Task: estimate the r2SCAN+rVV10 result for the band of the Hf-F stretch of F bonded to Hf and W (mixed with the symmetric Hf-O stretch of OH bonded to two Hf; the higher in wavenumber of 2 such; 2 modes per cell) at the reacting site after the step O-H* + WF6 → O-WF5* + HF on OH-covered monoclinic HfO2(-111) (2.3 terminal OH nm⁻², 2.3 bridging OH nm⁻²) (1.3 nm² surface cell) (remark: other bonds also changed, which the equation doesn't show; the product may have lower forms).
Answer: average length of the stretching bonds 2.095 Å and longitudinal Cartesian force constant between the bonded atoms 7.3 eV/Å²

Q: What does LAK with a full core hole on r2SCAN geometries give for an O atom (neighbours Zn at 2.03 Å (which has 4 O), In at 2.17 Å (5 O), In at 2.18 Å (5 O), In at 2.31 Å (5 O)) in In-Zn-O in the amorphous phase (In:Zn at. ratio 2:1) (sample 4, generated by quenching, no defect introduced, smeared by 1 eV, energy axis anchored to the peak position measured for ZnO) (remark: such values missed their lab check; a learned potential made the glass)?
A: The rising-edge energy at 0.25 Mb in the O K-edge absorption spectrum is 531.73 eV, the center of gravity of the O K-edge absorption from 528 to 548 eV is 537.94 eV, the position of the 1st of 2 absorption peaks at the O K edge is 533.9 eV and the O K-edge absorption peak energy (2nd of 2 peaks) is 536.7 eV.

Q: What does a mean-field microkinetic model on r2SCAN+rVV10//rev-vdW-DF2 (worse than guessing on published processes) give for thermal ALD of MoSi2 with MoCl4 precursor followed by Si2H6 co-reactant on MoSi2(10-11) (hexagonal phase, Si termination) (doses: 10 Pa for 2 s then 100 Pa for 10 s, with 5 s purges) (remark: this model missed its lab check; some by-products' volatility is assumed; saturation is unsure, as dense layers rebuild the surface; self-limited growth; the amount may depend on the film's assumed reach)?
A: The net GPC (Mo, 400 °C) is 12 atoms/nm² and the net GPC (Si, 400 °C) is 24 atoms/nm².

Task: estimate the rev-vdW-DF2 result for the Langmuir–Hinshelwood step NH2* + O* → NH* + OH* on Si-terminated ZrSi2(021) (axes c < a < b) (remark: not checked against measurements).
Answer: reaction energy for separately adsorbed reactants and products 0.52 eV

Q: What does r2SCAN+rVV10 give for Mg_4/SiO2(101) (α-cristobalite, 2.4 OSiMe3 nm⁻², 2.4 OH nm⁻²) (unreacted adsorbed state) (remark: this method missed its lab check; the flat form isn't level)?
A: The total energy difference, heaped or upright configuration minus flat-lying configuration is -0.69 eV.

Task: estimate the r2SCAN+rVV10 result for the CoAl(110)/wz-Ga0.67Sc0.33N(0001)/CoAl(110) stack in short circuit (8 cation planes thick, ordered alloy with zigzag chains of the rarer cation, CsCl-type CoAl strained to fit the film, abrupt single-domain model, at the interface that the polarization points away from) (remark: not checked against measurements; the electrode is strained by up to 6.6%).
Answer: d(outermost film cations–first electrode plane) 2.53 Å, buckling of the first electrode layer 0.25 Å, electrode Bader charge (half nearest the interface) 4.92 e/nm², average Bader charge per N atom in the film's outermost N layer -1.69 e and maximum protrusion of film nitrogen beyond the film's outermost cations 0.94 Å

Q: What does HSE06 give for F interstitial near the amorphous HfO2/amorphous InGaZn4O7 interface (3.3 Å into the amorphous InGaZn4O7 from interface 1, bonded to 1 In + 1 Zn at charge -1) (remark: one site in one model; shallow levels aren't counted; includes a wider rearrangement of the stack)?
A: The q for E_VBM ≤ E_F ≤ E_CBM in a-InGaZn4O7 is -1 e.

Task: estimate the optB88-vdW//rev-vdW-DF2 result for SiH3SiH2SiH2 adsorbed on Si-terminated CoSi2(111) precovered with 9.0 Cl per nm² (supercell area of 1.12 nm²) (remark: the same calculation in rev-vdW-DF2 missed its lab check on clean surfaces; the surface itself rearranges; the layer rearranges into a higher form than its reference, and a lower one may exist; may include a further rebuilding of the surface).
Answer: ΔE_f [SiH4(g)/H2(g) reference] 0.40 eV

Q: What does r2SCAN molecular dynamics give for the recoil ejection of SiHF from the surface of H/Si(110) (initially one H atop each surface Si) with 0.8 × 10¹⁴ cm⁻² of added HF (SiHF group with 2 Si–Si bonds to the solid and its Si at 1.45 Å below the outermost atom, launched as a whole with 6.557 eV along the outward normal, 1.25 nm² surface cell, T = 0 K, single trajectory)?
A: The backward pull on the SiHF unit 10.3 fs into the trajectory is 2.70 eV/Å, the backward pull on the SiHF unit 22.3 fs into the trajectory is 3.58 eV/Å, the backward pull on the SiHF unit 35.8 fs into the trajectory is 3.37 eV/Å, the backward pull on the SiHF unit 55.3 fs into the trajectory is 1.93 eV/Å and the backward pull on the SiHF unit 86.8 fs into the trajectory is 0.59 eV/Å.

Q: What does r2SCAN give for an O atom (of a hydroxyl; neighbours Zn at 1.95 Å (which has 4 O), Zn at 1.95 Å (4 O), In at 2.64 Å (4 O); H at 0.979 Å; 0.98 Å from the defect) at interstitial H (charge -1; as a hydroxyl; nearest metals Zn at 2.3 Å, Zn at 2.4 Å, Ga at 2.6 Å, Zn at 2.8 Å and Ga at 3.1 Å) in amorphous In-Ga-Zn oxide (In:Ga:Zn = 1:2:1) (remark: such values missed their lab check; a learned potential made the glass; metals trap two of the electrons, and in HSE06 such forms are almost never as stable as charge +1; the sign means little, as η is near 1)?
A: The ¹⁷O quadrupole coupling C_Q (eQV_zz/h) is 5.94 MHz and the η (EFG) is 0.80.

Task: estimate the r2SCAN result for the polar Pca2₁ phase of Hf0.5Zr0.5O2 with 6.25 cat.% Y and H on 3.12% of anion sites (zero stress, single Hf15Zr15Y2O62H2 SQS, single domain, axis 1 ∥ long axis, axis 3 ∥ P (fluorite reference)) (remark: not checked against measurements).
Answer: elastic stiffness constant C44 88 GPa, elastic stiffness constant C55 82 GPa and elastic stiffness constant C66 119 GPa

Task: estimate the ωB97M-V/C-PCM//B3LYP-D4 result for the reaction of Ti(OH)3–OTi(OH)3 (model compound for TiO2) with HF and the H3O⁺ ion that cleaves the Ti–O linkage in water (pathway with the new ligand coordinating to the metal first, 3 additional explicit waters, preformed etchant complex at 1 mol/L) (remark: this method missed its lab check; the change with temperature is unreliable; rough, as its top isn't a saddle; the metal has fewer neighbors than in many solids, so may react far more easily than its film; the metal may hold too few waters; ωB97M-V's barriers on metals are below measured ones; forms with a further bridge, which can be much lower, were left out).
Answer: log10 of the per-bond transition state theory rate in s⁻¹ at 80 °C with 1 M preformed etchant complex 0.7

Q: What does transition-state theory on RPBE with PBEsol's prefactor give for a single Al adatom at a B step (with a triangular microfacet), with Co in every second site of its edge, of Al(111) (remark: the same calculation in r2SCAN+rVV10 missed its lab check on barriers; the adatom is metastable, as it's lower once it enters or rearranges the surface; the clean slab's structure differs between functionals; the added element's arrangement is assumed; only a scale, as the barrier is under 3 kT)?
A: The jump rate per path over the step edge to the lower terrace at 25 °C is 2.4e+12 s⁻¹, the jump rate per path over the step edge to the lower terrace at 100 °C is 2.6e+12 s⁻¹, the jump rate per path over the step edge to the lower terrace at 250 °C is 2.9e+12 s⁻¹ and the jump rate per path over the step edge to the lower terrace at 400 °C is 3.1e+12 s⁻¹.

Task: estimate the r2SCAN result for (Ca, Ge) co-doped layered hexagonal GaN with 25% Ca and 25% Ge on the cation sites, layers held flat (zero stress, one Ga24Ca12Ge12N48 special quasirandom structure (SQS)) (remark: not checked against measurements).
Answer: energy difference from the wurtzite phase, E − E_wurtzite 348.1 meV per formula unit

Task: estimate the PBEsol on HSE06 geometries result for Ca on the Ga site next to C on the O site (Ca_Ga–C_O) in beta-gallium sesquioxide in C2/m, no. 12 (charge 0, spin 1/2, on the O site with 3 Ga at a mean 1.91 Å and the Ga site with 6 O at a mean 2.00 Å, about C1 symmetry, nucleus: Ga with 6 O at 1.90 to 2.08 Å, 4.45 Å from the atom with the most spin).
Answer: ⁶⁹Ga quadrupole coupling constant -10.6 MHz and Voronoi atomic spin population ρ 0.003 electrons

Q: What does r2SCAN+rVV10 give for a 3-atom palladium nucleus on the clean GaAs(110) surface (energetically preferred 3D or upright adsorption geometry) (remark: an atom lies within the surface; the heaped form may be barely stable, or a saddle)?
A: The minimum Pd–Pd distance within the cluster is 2.71 Å, the closest contact with a surface As atom is 2.38 Å, the sum of the Bader charges of the cluster atoms is -0.65 e, the net Hirshfeld spin moment of the cluster is 0.0 μ_B and the energy to detach the cluster from the support with its shape held frozen (positive if bound) is 8.10 eV.

Q: What does r2SCAN+rVV10 give for one H2 molecule in a-As2Se3 (TS geometry at one supercell's bottleneck, centred 1.98 Å from the nearest atom of the empty host, with a closest H–Se contact of 2.56 Å) (remark: a learned potential made the glass)?
A: The q_Bader(molecule) is -0.03 e, the molecular bond length d is 0.746 Å, the largest atomic displacement u_max (glass atoms only) is 0.67 Å and the strain energy stored in the glass is 0.22 eV.

Task: estimate the LC-ωPBE-D3(BJ)/SMD//B3LYP-D4 result for Ti–O bond cleavage in Ti(OH)3-OTi(OH)3 (a cluster model of TiO2) by H3PO4 in aqueous solution (1 further explicit water, etchant at 1 mol/L, an alternative to the lowest path found, a path on which the metal first binds the new group) (remark: this method missed its lab check; the metal has fewer neighbors than in many solids, so may react far more easily than its film; the metal may hold too few waters; ωB97M-V's barriers on metals are below measured ones; forms with a further bridge, which can be much lower, were left out).
Answer: maximum Gibbs energy rise from the reactants or any minimum to a later transition state at 25 °C 47.8 kJ mol⁻¹

Task: estimate the binary-encounter-Bethe (BEB) theory on G0W0 levels//ωB97X-D3(BJ) result for gaseous Cu(N2) (name: (dinitrogen)copper) (remark: not checked against measurements).
Answer: total electron impact ionisation cross-section at 8 eV 0.129 Å², total electron impact ionisation cross-section at 10 eV 0.616 Å², total electron impact ionisation cross-section at 12 eV 1.28 Å², total electron impact ionisation cross-section at 15 eV 2.09 Å², total electron impact ionisation cross-section at 20 eV 3.39 Å² and total electron impact ionisation cross-section at 30 eV 5.34 Å²

Q: What does HSE06 ΔSCF on r2SCAN geometries give for In on the Ga site next to F on the N site (In_Ga–F_N) in wurtzite gallium mononitride in P63mc, no. 186 (charge 0, atom: F with 3 Ga at 1.93 to 2.27 Å and 1 N at 2.50 Å, part of the defect) (remark: such values missed their lab check, which had only other elements)?
A: The F 1s XPS chemical shift vs. F on the N site (q = +2) is -2.04 eV.

Q: What does r2SCAN give for an extra Cl atom in amorphous Ir45Ta55 (in one cell, at the highest saddle of the easiest endless path, with nearby atoms Ta 2.33, Ta 2.36, Ta 2.38, Ta 2.46, Ir 2.51 Å away) (remark: a learned potential made the glass; no mode is imaginary here, as the unstable one also moves the host)?
A: The frequency of the lowest of three localized Cl vibrations with the host held fixed is 82 1/cm, the Cl vibrational frequency (host atoms fixed, middle of three modes) is 357 1/cm and the highest of the three Cl vibrational frequencies with host atoms fixed is 404 1/cm.

Task: estimate the LAK on r2SCAN geometries result for a Zn atom (bonded to 4 O; 3.37 Å from the defect) at interstitial H (charge +1; as a hydroxyl; nearest metals Ga at 2.4 Å, Zn at 2.5 Å, In at 2.6 Å, In at 2.8 Å and Zn at 3.4 Å) in In-Ga-Zn oxide (amorphous, 1:4:1 metal atomic ratio) (remark: such values missed their lab check; a learned potential made the glass).
Answer: ⁶⁷Zn quadrupolar coupling constant C_Q 30.7 MHz

Q: What does HSE06 ΔSCF on r2SCAN+rVV10 geometries give for an O atom (in a molecule with no bond to the surface; bonded to H and O; donating an H bond to O; one of 2 alike) of intact adsorbed H2O2 on amorphous InGaZnO4 with 6.9 OH groups/nm² (adsorbed at an areal density of 0.86/nm²) (remark: its lab check passed, but had no case like this; one small patch, and a learned potential made the glass; the surface is metastable, as it has a lower form; less sure, as electrons probably drifted into a level that the hole pulls down)?
A: The O 1s BE (vs. E_vac of the adsorbate-free surface, one-point calibration to experiment) is 538.08 eV and the ΔBE(O 1s) vs. the substrate peak is 3.54 eV.

Q: What does RPBE//rev-vdW-DF2 give for the reaction HfCpCl3(g) + SiH3N(CH3)2(g) → HfSi(s) + CpH(g) + CH3NCH2(g) + 3 HCl(g) (remark: this method missed its lab check, putting depositions too far uphill)?
A: The ΔE_el for the reaction is 4.86 eV, the Δ_rG at 200 °C, p_i = 1 bar for every gas is 2.82 eV, the Δ_rG at 300 °C, p_i = 1 bar for every gas is 2.43 eV and the Δ_rG at 400 °C, p_i = 1 bar for every gas is 2.05 eV.

Task: estimate the transition-state theory on PBEsol result for a single Nb adatom at a densely packed step edge of Rh(100) (remark: the same calculation in r2SCAN+rVV10 missed its lab check on barriers).
Answer: ledge-diffusion hop rate per path along the step bottom at 25 °C 0.032 s⁻¹, ledge-diffusion hop rate per path along the step bottom at 100 °C 23 s⁻¹, ledge-diffusion hop rate per path along the step bottom at 250 °C 41000 s⁻¹ and ledge-diffusion hop rate per path along the step bottom at 400 °C 2.6e+06 s⁻¹

Task: estimate the transition-state theory on r2SCAN+rVV10 result for the etch step (*N)2(*NH)Si(NH2) + HF(g) + H2O(g) → (*N)(*NH)SiF(NH2) + *NH + H2O(g) (HF breaking the Si-N back bond (to *N), with H2O as the proton's relay) on amorphous Si3N4 with 4.3 NH2 and 4.3 NH per nm² (at the Si that starts bonded to N at 1.71, N at 1.71, N at 1.81 and N at 1.85 Å, whose 1.81 Å bond breaks, 1.16 nm² cell) (remark: this method missed its lab check on barriers; a lower path may exist; its edge-sharing tetrahedra may be unusually reactive; one patch of a glass that a learned potential made; one site of one small amorphous model; the surface is metastable, as it has a lower form).
Answer: log10(k/s⁻¹) for barrier crossing from the adsorbed state at 25 °C -9.1, log10(k/s⁻¹) for barrier crossing from the adsorbed state at 250 °C 0.3 and log10(k/s⁻¹) for barrier crossing from the adsorbed state at 600 °C 5.3

Q: What does HISS give for a La vacancy defect (Vac_La) in rhombohedral lanthanum aluminium oxide (spin state with total moment 3 μB for defect charge 0 and 2 μB for defect charge -1) (remark: the spin is unsure; this method missed its lab check)?
A: The (0/−) acceptor level above the valence band is 1.02 eV and the (0/−) acceptor level below the conduction band is 5.14 eV.

Task: estimate the r2SCAN+rVV10//rev-vdW-DF2 result for the reaction Zr(MeCp)* → Zr* + (MeCp)* on Al-terminated D023-ZrAl3(110) (remark: the same calculation in rev-vdW-DF2 missed its lab check).
Answer: E_a from the adsorbed reactant 2.40 eV

Q: What does r2SCAN+rVV10 give for SiMe3Cl adsorbed on hydroxylated monoclinic ZrO2(001), with 7.5 bridging OH per nm² (adsorbed without dissociation, 0.93/nm²) (remark: at best metastable, as a reacted form is lower in r2SCAN+rVV10)?
A: The Bader net charge on the adsorbed molecule or its fragments is 0.02 e and the vacuum level shift upon adsorption is -0.70 eV.

Task: estimate the rev-vdW-DF2 result for the reaction SiH2I2* → SiHI2* + H* on Ni-terminated δ-Ni2Si(100) (axes b < a < c) precovered with 2.9 CH2CHCH2 per nm² (1.05 nm² cell) (remark: this method missed its lab check on clean surfaces' barriers; the layer rearranges into a higher form than its reference, and a lower one may exist; it may split as it lands).
Answer: E_a from the adsorbed reactant 0.06 eV

Task: estimate the r2SCAN result for a Zn atom (neighbours O at 1.87, 1.96 and 1.98 Å; nearest metal In at 3.19 Å; 2.28 Å from the defect) at an O vacancy (charge +2; the missing O was bonded to 2 In and 2 Zn; nearest metals Zn at 2.3 Å, In at 2.3 Å, In at 2.4 Å, Zn at 2.9 Å and Zn at 3.2 Å) in amorphous In-Ga-Zn oxide (In:Ga:Zn = 1:1:2) (remark: such values missed their lab check; a learned potential made the glass; includes a lasting rearrangement of the glass).
Answer: ⁶⁷Zn quadrupolar coupling constant C_Q 49.3 MHz and η (EFG) 0.57

Q: What does r2SCAN give for the full screw dislocation in gallium monophosphide (GaP) in F-43m, no. 216 (Burgers vector 1/2⟨110⟩, line along ⟨110⟩, core structure: glide set, reconstructed with a double period, dipole array with cores 19 Å apart) (remark: this method missed its lab check; the lowest core is split in two, so its energy depends on the cell)?
A: The core energy relative to the lowest-energy core structure in r2SCAN is 0.036 eV/Å.